First-principles data

| Compound | Symmetry | Case | Functional | Remark | Result |
|---|---|---|---|---|---|
| Rb2PoCl6 | I4/m | (101) surface, 11.9 Å film | DFT (LDA) | - | electron affinity (EA) 3.67 eV |
| Y₃Sc₄InN₈ | Cm | - | TPSSh | - | calculated largest eigenvalue gap in the neighborhood of the Fermi level 1.124 eV; calculated HOMO-LUMO energy gap ΔEHL 1.124 eV |
| Al3B2As5 | Cm | neutral B vacancy, 30-atom cell, from the pure elements | r2SCAN+rVV10 | doubtful: it includes the strain energy of another functional's geometry | formation energy 1.88 eV |
| TaAg₂Pt₂ | Cm | - | r2SCAN-L | - | density of electronic states g(E) within roughly 0.4 eV on either side of the Fermi level 0.394 states/eV per atom; mixing energy relative to TaAg₄ and TaPt₄ in the I4/m structure -160.4 meV/atom |
| Pb₇S₃Se₄ | C2/m | substitutional iodine on the sulfur site (IS) (site 2 of 2), substitution level 1/9 | DFT-r2SCAN | - | length of lattice vector a 7.545 Å; lattice parameter b 4.327 Å; unit-cell edge length c 24.87 Å; ⟨dNN⟩ (dopant site, 6-fold coordination) 3.322 Å; change in cell volume per atom 2.130 % |
| YPdBC | P4/nmm | neutral boron vacancy (VB), 32-atom supercell, elemental reference states | DFT-HSE06 | doubtful: it includes the strain energy of another functional's geometry | formation energy 2.46 eV |
| TiPt5 | Cmmm | - | DFT-r2SCAN | - | formation energy -0.66 eV per atom |
| TiV₃ (1 0 0) | P4/nmm | film thickness 8.9 Å | vdW-DF-C09 | - | E_vac − EF 3.06 eV |
| MnCoGe (10-10) | P-62m | film thickness 5.3 Å | MACE-MPA-0 (machine-learned potential) | - | E_surf 1.71 J m-2 |
| Ti₇Cr₆ (10-11) | R-3m | film thickness 4.1 Å | DFT-HSE06 | - | calculated bandgap energy 0.00 eV |
| CaMg₂Al₂N₄ | Cm | neutral magnesium vacancy (VMg) (3-fold site), 27-site supercell | DFT-PBEsol | - | net μ_spin per cell 2 Bohr magnetons; maximum site-projected spin moment 0.385 Bohr magnetons |
| Ta3VPt8Ni4 | I222 | - | DFT-PBEsol | - | density of electronic states g(E) within roughly 0.4 eV on either side of the Fermi level 0.617 states/eV per atom; spin polarisation in the vicinity of the Fermi level 3.64 %; maximum site-projected spin moment 0.253 Bohr magnetons; mixing energy relative to TaPt₂Ni and VPt₂Ni in the I-4m2 structure 4.898 meV/atom |